Computed values

* CuTlKCl3 in Cmcm, orthorhombic: r²SCAN+rVV10 electrons per atom (filled shells, K 3p) 6.0, band centre from the valence band top (filled shells, K 3p) -13.57 eV, electrons per atom (filled shells, Tl 6s) 1.9, band centre from the valence band top (filled shells, Tl 6s) -4.82 eV, electrons per atom (filled shells, Tl 6p) 0.9, electrons per atom (filled shells, Cu 3d) 9.8
* RhHoSi in Pnma, orthorhombic: r2SCAN electrons per atom (filled shells, Ho 5d) 2.2, band centre from the Fermi level (filled shells, Ho 5d) -2.72 eV, electrons per atom (filled shells, Rh 4d) 8.3, band centre from the Fermi level (filled shells, Rh 4d) -3.02 eV, electrons per atom (filled shells, Si 3p) 2.9, band centre from the Fermi level (filled shells, Si 3p) -3.28 eV
* Ba4CePd3O12 in C2/m: r2SCAN electrons per atom (filled shells, Pd 4d) 7.9, band centre from the valence band top (filled shells, Pd 4d) -3.71 eV, electrons per atom (filled shells, O 2p) 5.0, band centre from the valence band top (filled shells, O 2p) -2.34 eV
* AlInHf4 in C2/m, monoclinic: r2SCAN electrons per atom (filled shells, Al 3p) 2.3, band centre from the Fermi level (filled shells, Al 3p) -2.51 eV
* C22H12Br2N2O2 in Pc, monoclinic: r²SCAN+rVV10 electrons per atom (filled shells, N 2p) 2.4, band centre from the valence band top (filled shells, N 2p) -5.82 eV, electrons per atom (filled shells, Br 4p) 5.0, band centre from the valence band top (filled shells, Br 4p) -3.27 eV
* PuLiCs2Cl6 in Fm-3m, cubic: r²SCAN+U electrons per atom (filled shells, Cs 5p) 6.0, band centre from the valence band top (filled shells, Cs 5p) -7.53 eV, electrons per atom (filled shells, Pu 6d) 1.9, electrons per atom (filled shells, Pu 5f) 5.3, band centre from the valence band top (filled shells, Pu 5f) -0.53 eV, electrons per atom (filled shells, Cl 3p) 5.6
* Ga3La3Si2 in Cmcm, orthorhombic: r2SCAN electrons per atom (filled shells, Ga 4p) 2.1, band centre from the Fermi level (filled shells, Ga 4p) -2.74 eV, electrons per atom (filled shells, Si 3p) 2.8, band centre from the Fermi level (filled shells, Si 3p) -2.93 eV
* InCd4Sr5 in P4/mmm, tetragonal: r2SCAN electrons per atom (filled shells, Cd 4d) 10, band centre from the Fermi level (filled shells, Cd 4d) -8.94 eV, electrons per atom (filled shells, In 5s) 1.7, band centre from the Fermi level (filled shells, In 5s) -5.07 eV, electrons per atom (filled shells, In 5p) 2.9, band centre from the Fermi level (filled shells, In 5p) -1.11 eV
* YCuO3 in Pbcm: r2SCAN electrons per atom (filled shells, Y 4d) 1.1, band centre from the valence band top (filled shells, Y 4d) -2.80 eV, electrons per atom (filled shells, Cu 3d) 9.0, band centre from the valence band top (filled shells, Cu 3d) -3.00 eV, electrons per atom (filled shells, O 2p) 4.9, band centre from the valence band top (filled shells, O 2p) -2.33 eV
* ZnNaK2B5O10 in C2/c, monoclinic: r2SCAN electrons per atom (filled shells, K 3p) 6.0, band centre from the valence band top (filled shells, K 3p) -11.40 eV, electrons per atom (filled shells, Zn 3d) 9.9, band centre from the valence band top (filled shells, Zn 3d) -3.55 eV, electrons per atom (filled shells, B 2p) 1.1, band centre from the valence band top (filled shells, B 2p) -4.86 eV
* La2Rh3PdP4 in P-4m2: r2SCAN electrons per atom (filled shells, La 5d) 2.3, band centre from the Fermi level (filled shells, La 5d) -3.06 eV, electrons per atom (filled shells, La 4f) 0.2, band centre from the Fermi level (filled shells, La 4f) -2.14 eV, electrons per atom (filled shells, Rh 4d) 8.3, band centre from the Fermi level (filled shells, Rh 4d) -3.17 eV
* perovskite NiEuO3 in Pnma, orthorhombic: r²SCAN+U electrons per atom (filled shells, Eu 5d) 1.1, band centre from the Fermi level (filled shells, Eu 5d) -3.52 eV, electrons per atom (filled shells, Eu 4f) 6.2, band centre from the Fermi level (filled shells, Eu 4f) -1.22 eV, electrons per atom (filled shells, Ni 3d) 8.0, band centre from the Fermi level (filled shells, Ni 3d) -3.81 eV
* NbMg2N3 in Cmc2_1, orthorhombic: r2SCAN electrons per atom (filled shells, Nb 4d) 3.0, band centre from the valence band top (filled shells, Nb 4d) -2.78 eV, electrons per atom (filled shells, N 2p) 4.5, band centre from the valence band top (filled shells, N 2p) -1.71 eV
* UY2Cs3Se6 in C2/m, monoclinic: r²SCAN+rVV10 electrons per atom (filled shells, Cs 5p) 6.0, band centre from the valence band top (filled shells, Cs 5p) -10.15 eV, electrons per atom (filled shells, Y 4d) 1.7, electrons per atom (filled shells, U 6d) 1.9, electrons per atom (filled shells, U 5f) 3.2, band centre from the valence band top (filled shells, U 5f) -0.15 eV
* Bi3SbS6 in P2_1/m, monoclinic: r²SCAN+rVV10 electrons per atom (filled shells, Bi 6s) 2.0, band centre from the valence band top (filled shells, Bi 6s) -9.96 eV, electrons per atom (filled shells, Bi 6p) 2.2, electrons per atom (filled shells, Sb 5s) 1.9, band centre from the valence band top (filled shells, Sb 5s) -8.16 eV, electrons per atom (filled shells, Sb 5p) 2.3
* Ru2YGeSi in I4mm, tetragonal: r2SCAN electrons per atom (filled shells, Ge 4p) 2.8, band centre from the Fermi level (filled shells, Ge 4p) -3.53 eV, electrons per atom (filled shells, Si 3p) 2.7, band centre from the Fermi level (filled shells, Si 3p) -3.59 eV
* Ga4PtSr2Ge3 in P-4m2, tetragonal: r2SCAN electrons per atom (filled shells, Ge 4s) 1.4, band centre from the Fermi level (filled shells, Ge 4s) -8.78 eV, electrons per atom (filled shells, Ge 4p) 3.0, band centre from the Fermi level (filled shells, Ge 4p) -3.63 eV
* BiMgRuO6 in P-31c: r2SCAN electrons per atom (filled shells, O 2p) 4.9, band centre from the valence band top (filled shells, O 2p) -3.05 eV
* MgH4S2I2 in Cmm2: r²SCAN+rVV10 electrons per atom (filled shells, H 1s) 0.6, band centre from the valence band top (filled shells, H 1s) -5.71 eV, electrons per atom (filled shells, S 3p) 4.5, electrons per atom (filled shells, I 5p) 5.7, band centre from the valence band top (filled shells, I 5p) -1.16 eV
* Y3La3Si4 in Amm2, orthorhombic: r2SCAN electrons per atom (filled shells, La 5d) 2.4, band centre from the Fermi level (filled shells, La 5d) -1.57 eV, electrons per atom (filled shells, La 4f) 0.1, band centre from the Fermi level (filled shells, La 4f) -1.21 eV, electrons per atom (filled shells, Y 4d) 2.0, band centre from the Fermi level (filled shells, Y 4d) -1.81 eV
* Y2OC2N4 in C2/c, monoclinic: r2SCAN electrons per atom (filled shells, Y 4d) 1.2, band centre from the valence band top (filled shells, Y 4d) -3.19 eV, electrons per atom (filled shells, C 2p) 1.9, band centre from the valence band top (filled shells, C 2p) -5.03 eV, electrons per atom (filled shells, O 2p) 4.9, band centre from the valence band top (filled shells, O 2p) -2.08 eV
* AuSc2Ge2 in P4/mbm, tetragonal: r2SCAN electrons per atom (filled shells, Ge 4p) 3.2, band centre from the Fermi level (filled shells, Ge 4p) -3.47 eV
* Ge3O4 in Pbam, orthorhombic: r2SCAN electrons per atom (filled shells, Ge 4s) 1.2, band centre from the valence band top (filled shells, Ge 4s) -6.28 eV, electrons per atom (filled shells, Ge 4p) 1.2, band centre from the valence band top (filled shells, Ge 4p) -4.85 eV, electrons per atom (filled shells, O 2p) 4.9, band centre from the valence band top (filled shells, O 2p) -4.97 eV
* Ag2CoSc5 in Pbam, orthorhombic: r2SCAN electrons per atom (filled shells, Sc 3d) 1.9, band centre from the Fermi level (filled shells, Sc 3d) -1.40 eV, electrons per atom (filled shells, Co 3d) 7.9, band centre from the Fermi level (filled shells, Co 3d) -1.95 eV, electrons per atom (filled shells, Ag 4d) 9.7, band centre from the Fermi level (filled shells, Ag 4d) -5.41 eV